Calculated properties

* a shorted capacitor of polar (Pca21) Hf0.5Zr0.5O2 (111) between Pt(111) electrodes, 6 cation planes thick, ordered alloy, fcc Pt strained to fit the film, abrupt single-domain model, polarization counted from cubic fluorite, with 1/2 O removed and 1/2 N added for each outermost cation at its top interface, polarized away from the top interface: PBEsol with a finer k-mesh on r²SCAN+rVV10 geometries (remark: the same calculation in HSE06 missed its lab check) electron barrier height for polarization directed away from the interface 1.80 eV, Φn (P pointing toward the interface) 2.03 eV, hole Schottky barrier height with polarization pointing away from the interface 2.23 eV, hole barrier height for polarization directed toward the interface 2.00 eV
* a shorted capacitor of polar (Pca21) ZrO2 (001) between Ti-ended TiN(111) electrodes, 8 cation planes thick, rock-salt TiN strained to fit the film, abrupt single-domain model, polarization counted from cubic fluorite, with 1/2 O added and 1/2 H added for each outermost cation at its top interface, polarized toward the top interface: PBEsol on r²SCAN+rVV10 geometries (remark: the same calculation in HSE06 missed its lab check) electron barrier height for polarization directed away from the interface 0.72 eV, Φn (P pointing toward the interface) 0.59 eV, hole Schottky barrier height with polarization pointing away from the interface 3.16 eV, hole barrier height for polarization directed toward the interface 3.29 eV
* a shorted capacitor of polar (Pca21) Hf0.5Zr0.5O2 (111) between Ru(0001) electrodes, 6 cation planes thick, ordered alloy, hcp Ru strained to fit the film, abrupt single-domain model, polarization counted from cubic fluorite, with Sc in place of all the outermost cations and 1/2 O removed for each outermost cation at its top interface, polarized away from the top interface: RPBE on r²SCAN+rVV10 geometries (remark: the same calculation in HSE06 missed its lab check) electron barrier height for polarization directed away from the interface 1.97 eV, Φn (P pointing toward the interface) 1.77 eV, hole Schottky barrier height with polarization pointing away from the interface 2.13 eV, hole barrier height for polarization directed toward the interface 2.33 eV
* shorted capacitor of wurtzite Al0.67Sc0.33N (0001) on Pt(111) and under Nb-ended NbN(111), 8 cation planes thick, ordered alloy with zigzag chains of the rarer cation, fcc Pt and rock-salt NbN strained to fit the film, abrupt single-domain model, polarized toward the top interface: TASK on r²SCAN+rVV10 geometries (remark: the same calculation in HSE06 missed its lab check; the top electrode is strained by up to 5.0%; a band edge is near the Fermi level in r2SCAN+rVV10, so carriers may spill into the film) electron barrier height for polarization directed away from the interface 2.07 eV, Φn (P pointing toward the interface) 0.52 eV, hole Schottky barrier height with polarization pointing away from the interface 1.48 eV, hole barrier height for polarization directed toward the interface 3.02 eV
* short-circuited Mo(110)/Pca2_1-Hf0.5Zr0.5O2(001)/Mo(110) heterostructure, film of 8 cation layers, cation-ordered alloy, lattice-matched bcc Mo, sharp interfaces and one domain, cubic fluorite as the P = 0 reference, first metal plane of the top electrode made of Ru, P up, toward the top interface: PBEsol on r²SCAN+rVV10 geometries (remark: the same calculation in HSE06 missed its lab check; an electrode reconstructed) electron barrier height for polarization directed away from the interface 1.46 eV, Φn (P pointing toward the interface) 2.29 eV, hole Schottky barrier height with polarization pointing away from the interface 2.61 eV, hole barrier height for polarization directed toward the interface 1.77 eV
* short-circuited Cr/BaTiO3/Cr heterostructure (tetragonal P4mm film, all layers (001)-oriented), 16 cation planes thick, ending in TiO2 below and BaO above, bcc Cr strained to fit the film, abrupt single-domain model, polarized away from the top interface, reached by spontaneous reversal from the opposite polarity: LDA on r²SCAN+rVV10 geometries (remark: the same calculation in HSE06 missed its lab check; carriers spilled into the film in r2SCAN+rVV10, so barriers and fields reflect a pinned band edge, not the interface; electrons in the film probably pin an interface's barrier) electron barrier height for polarization directed away from the interface -0.52 eV, Φn (P pointing toward the interface) 0.00 eV, hole Schottky barrier height with polarization pointing away from the interface 2.31 eV, hole barrier height for polarization directed toward the interface 1.78 eV
* a shorted capacitor of tetragonal (P4mm) BaTiO3 (001) between Al(001) electrodes, 16 cation planes thick, ending in TiO2 below and BaO above, fcc Al strained to fit the film, started as one domain, polarized away from the top interface: LDA on r²SCAN+rVV10 geometries (remark: the same calculation in HSE06 missed its lab check; an electrode reconstructed; carriers spilled into the film in r2SCAN+rVV10, so barriers and fields reflect a pinned band edge, not the interface) electron barrier height for polarization directed away from the interface -0.45 eV, Φn (P pointing toward the interface) -0.15 eV, hole Schottky barrier height with polarization pointing away from the interface 2.21 eV, hole barrier height for polarization directed toward the interface 1.91 eV
* short-circuited Mo(110)/wurtzite Al0.67Sc0.33N(0001)/Mo(110) capacitor, 8 cation planes thick, ordered alloy with zigzag chains of the rarer cation, bcc Mo strained to fit the film, abrupt single-domain model, with 1/3 N removed and 1/3 O added for each outermost cation at its top interface, polarized toward the top interface: RPBE on r²SCAN+rVV10 geometries (remark: the same calculation in HSE06 missed its lab check) electron barrier height for polarization directed away from the interface 0.87 eV, Φn (P pointing toward the interface) 0.74 eV, hole Schottky barrier height with polarization pointing away from the interface 2.06 eV, hole barrier height for polarization directed toward the interface 2.19 eV
* short-circuited asymmetric capacitor of tetragonal PbTiO3 (001) (P4mm) on SrRuO3(001) with SrO termination, topped by Ir(001), 17 cation planes, TiO2-terminated, cubic perovskite SrRuO3 and fcc Ir electrodes strained to the film, abrupt single-domain model, P down, away from the top interface: spin-polarized r²SCAN+rVV10 on geometries relaxed without spin (remark: the same calculation in HSE06 missed its lab check; carriers spilled into the film in r2SCAN+rVV10, so barriers and fields reflect a pinned band edge, not the interface) electron barrier height for polarization directed away from the interface 0.56 eV, Φn (P pointing toward the interface) -0.37 eV, hole Schottky barrier height with polarization pointing away from the interface 1.45 eV, hole barrier height for polarization directed toward the interface 2.37 eV
* short-circuited Mo(110)/Pca2_1-HfO2(001)/Mo(110) heterostructure, 8 cation planes thick, bcc Mo strained to fit the film, abrupt single-domain model, polarization counted from cubic fluorite, with 1/2 N added for each outermost cation at its top interface, polarized away from the top interface: PBEsol on r²SCAN+rVV10 geometries (remark: the same calculation in HSE06 missed its lab check) electron barrier height for polarization directed away from the interface 1.65 eV, Φn (P pointing toward the interface) 2.07 eV, hole Schottky barrier height with polarization pointing away from the interface 2.75 eV, hole barrier height for polarization directed toward the interface 2.33 eV
* a shorted capacitor of polar (Pca21) ZrO2 (001) between NiO2-ended LaNiO3(001) electrodes, 8 cation planes thick, cubic perovskite LaNiO3 strained to fit the film, abrupt single-domain model, polarization counted from cubic fluorite: PBEsol in Quantum ESPRESSO on r²SCAN+rVV10 geometries (remark: the same calculation in HSE06 missed its lab check; the electrode is strained by up to 5.7%; an electrode reconstructed; sensitive to spin; carriers spilled into the film in r2SCAN+rVV10, so barriers and fields reflect a pinned band edge, not the interface) electron barrier height for polarization directed away from the interface 3.73 eV, Φn (P pointing toward the interface) 3.73 eV, hole Schottky barrier height with polarization pointing away from the interface 0.14 eV, hole barrier height for polarization directed toward the interface 0.13 eV
* a shorted capacitor of monoclinic (P21/c) Hf0.5Zr0.5O2 (001) between Ir(110) electrodes, 8 cation planes thick, ordered alloy, clamped to the polar phase's lattice, twofold axis a along the polar phase's long axis, fcc Ir strained to fit the film, abrupt single-domain model: PBEsol on r²SCAN+rVV10 geometries (remark: the same calculation in HSE06 missed its lab check) n-type Schottky barrier height ΦBn (mean of the two interfaces) 1.77 eV, hole injection barrier averaged over the top and bottom electrodes 2.05 eV
* a shorted capacitor of polar (Pca21) Hf0.5Zr0.5O2 (001) between Ta-ended TaN(111) electrodes, 8 cation planes thick, ordered alloy, rock-salt TaN strained to fit the film, abrupt single-domain model, polarization counted from cubic fluorite, with 1/2 O added for each outermost cation at its top interface, polarized toward the top interface: spin-polarized r²SCAN+rVV10 on geometries relaxed without spin (remark: the same calculation in HSE06 missed its lab check; an electrode reconstructed) electron barrier height for polarization directed away from the interface 1.03 eV, Φn (P pointing toward the interface) 1.09 eV, hole Schottky barrier height with polarization pointing away from the interface 3.59 eV, hole barrier height for polarization directed toward the interface 3.53 eV
* short-circuited metal-ferroelectric-metal capacitor with (001)-oriented Pca21 Hf0.5Zr0.5O2 and RuAl(110) electrodes, 8 cation planes thick, ordered alloy, CsCl-type RuAl strained to fit the film, abrupt single-domain model, polarization counted from cubic fluorite, with 1/2 O added and 1/2 H added for each outermost cation at its top interface, polarized toward the top interface: spin-polarized r²SCAN+rVV10 on geometries relaxed without spin (remark: the same calculation in HSE06 missed its lab check) electron barrier height for polarization directed away from the interface 1.62 eV, Φn (P pointing toward the interface) 1.84 eV, hole Schottky barrier height with polarization pointing away from the interface 2.99 eV, hole barrier height for polarization directed toward the interface 2.77 eV
* (001)-oriented polar orthorhombic Hf0.5Zr0.5O2 (space group Pca2_1) between short-circuited molybdenum-terminated MoN(0001) electrodes, 8-cation-layer film, cation-ordered, MoN electrodes (NiAs structure) strained to the film's lattice, monodomain, sharp interfaces, polarization referenced to the cubic fluorite phase: RPBE on r²SCAN+rVV10 geometries (remark: the same calculation in HSE06 missed its lab check; the electrode is strained by up to 8.1%) electron barrier height for polarization directed away from the interface 1.11 eV, Φn (P pointing toward the interface) 2.03 eV, hole Schottky barrier height with polarization pointing away from the interface 3.06 eV, hole barrier height for polarization directed toward the interface 2.13 eV
* short-circuited Rh(111)/wurtzite Al0.86Sc0.14N(0001)/Rh(111) capacitor, single-domain film of 8 cation layers, minority cations ordered in zigzag chains, sharp interfaces, fcc Rh electrodes strained to the film lattice: RPBE on r²SCAN+rVV10 geometries (remark: the same calculation in HSE06 missed its lab check) electron barrier height for polarization directed away from the interface 2.01 eV, Φn (P pointing toward the interface) 2.10 eV, hole Schottky barrier height with polarization pointing away from the interface 1.50 eV, hole barrier height for polarization directed toward the interface 1.40 eV
* (001)-oriented polar orthorhombic Hf0.5Zr0.5O2 (space group Pca2_1) between short-circuited titanium-terminated TiN(111) electrodes, N = 8 cation planes, ordered alloy, strained rock-salt TiN fitted to the film, atomically sharp single-domain model, polarization referenced to cubic fluorite, Ta replacing the electrode metal in the plane touching the top interface, polarization directed away from the top interface: r²SCAN+rVV10 (remark: the same calculation in HSE06 missed its lab check; the film became distorted at an interface) electron barrier height for polarization directed away from the interface 0.98 eV, Φn (P pointing toward the interface) 0.39 eV, hole Schottky barrier height with polarization pointing away from the interface 3.60 eV, hole barrier height for polarization directed toward the interface 4.19 eV
* slab of Pca2_1 Hf0.5Zr0.5O2(111) in contact on both sides with the (111) surface of short-circuited rhodium electrodes, 6 cation planes thick, ordered alloy, fcc Rh strained to fit the film, abrupt single-domain model, polarization counted from cubic fluorite, with 1/2 H added for each outermost cation at its top interface, polarized away from the top interface: TASK on r²SCAN+rVV10 geometries (remark: the same calculation in HSE06 missed its lab check) electron barrier height for polarization directed away from the interface 2.58 eV, Φn (P pointing toward the interface) 2.60 eV, hole Schottky barrier height with polarization pointing away from the interface 2.73 eV, hole barrier height for polarization directed toward the interface 2.72 eV
* (001)-oriented polar orthorhombic HfO2 (space group Pca2_1) between short-circuited titanium-terminated TiN(111) electrodes, 8 cation planes thick, rock-salt TiN strained to fit the film, abrupt single-domain model, polarization counted from cubic fluorite, with 1/2 O removed for each outermost cation at its top interface, polarized away from the top interface: PBEsol with a finer k-mesh on r²SCAN+rVV10 geometries (remark: the same calculation in HSE06 missed its lab check) electron barrier height for polarization directed away from the interface 1.04 eV, Φn (P pointing toward the interface) 1.09 eV, hole Schottky barrier height with polarization pointing away from the interface 3.35 eV, hole barrier height for polarization directed toward the interface 3.29 eV
* a shorted capacitor of tetragonal (P4mm) PbTiO3 (001) on SrO-ended SrRuO3(001) and under Ag(001), 17 cation planes thick, ending in TiO2, cubic perovskite SrRuO3 and fcc Ag strained to fit the film, abrupt single-domain model, polarized away from the top interface, reached by spontaneous reversal from the opposite polarity: spin-polarized r²SCAN+rVV10 on geometries relaxed without spin (remark: the same calculation in HSE06 missed its lab check; the top electrode is strained by up to 5.0%; sensitive to the k-mesh; carriers spilled into the film in r2SCAN+rVV10, so barriers and fields reflect a pinned band edge, not the interface) electron barrier height for polarization directed away from the interface 0.87 eV, Φn (P pointing toward the interface) -0.32 eV, hole Schottky barrier height with polarization pointing away from the interface 1.11 eV, hole barrier height for polarization directed toward the interface 2.29 eV
* short-circuited V(110)/wurtzite Al0.75Sc0.25N(0001)/V(110) capacitor, 8 cation layers, ordered zigzag-chain alloy, bcc V electrodes lattice-matched to the film, monodomain: r²SCAN+rVV10 (remark: the same calculation in HSE06 missed its lab check; the electrode is strained by up to 5.3%; an interface reacted) electron barrier height for polarization directed away from the interface 1.14 eV, Φn (P pointing toward the interface) 1.74 eV, hole Schottky barrier height with polarization pointing away from the interface 3.03 eV, hole barrier height for polarization directed toward the interface 2.43 eV
* short-circuited Pt(111)/wurtzite AlN(0001)/Pt(111) capacitor, 8 cation planes thick, fcc Pt strained to fit the film, abrupt single-domain model, with 1/3 N removed and 1/3 O added for each outermost cation at its top interface, polarized toward the top interface: TASK on r²SCAN+rVV10 geometries (remark: the same calculation in HSE06 missed its lab check; an electrode reconstructed) electron barrier height for polarization directed away from the interface 4.38 eV, Φn (P pointing toward the interface) 3.50 eV, hole Schottky barrier height with polarization pointing away from the interface 1.60 eV, hole barrier height for polarization directed toward the interface 2.49 eV
* shorted capacitor of tetragonal (P42/nmc) HfO2 (100) between O-ended RuO2(100) electrodes, 8 cation planes thick, clamped to the polar phase's lattice, pseudocubic indices, fourfold axis in the plane along the polar phase's long axis, rutile RuO2 strained to fit the film, abrupt single-domain model: TASK on r²SCAN+rVV10 geometries (remark: the same calculation in HSE06 missed its lab check; the film's middle turned polar; an electrode reconstructed) n-type Schottky barrier height ΦBn (mean of the two interfaces) 3.75 eV, hole injection barrier averaged over the top and bottom electrodes 2.06 eV
* a shorted capacitor of wurtzite Al0.67Sc0.33N (0001) between Pt(111) electrodes, 8 cation planes thick, ordered alloy with zigzag chains of the rarer cation, fcc Pt strained to fit the film, abrupt single-domain model, with Ta in place of the metal of the electrode's first plane at its top interface, polarized toward the top interface: r²SCAN+rVV10 (remark: the same calculation in HSE06 missed its lab check; an electrode reconstructed) electron barrier height for polarization directed away from the interface 1.88 eV, Φn (P pointing toward the interface) 1.82 eV, hole Schottky barrier height with polarization pointing away from the interface 1.42 eV, hole barrier height for polarization directed toward the interface 1.48 eV